First-principles data

Within r2SCAN+rVV10//rev-vdW-DF2, CH2CCHC on the (100) surface of rhodium (remark: the same calculation in rev-vdW-DF2 missed its lab check) is found to have a ΔE_form (ref. CH4(g) and H2(g)) of 3.95 eV.
Within optB88-vdW//rev-vdW-DF2, SiFN(CH3)2 adsorbed on the TiSi2 (131) facet terminated by silicon and titanium (C54 structure, a axis shortest, c axis longest) (remark: the same calculation in rev-vdW-DF2 missed its lab check) is found to have an E_f vs. CH4(g), NH3(g), SiH4(g), HF(g) and H2(g) of -1.66 eV.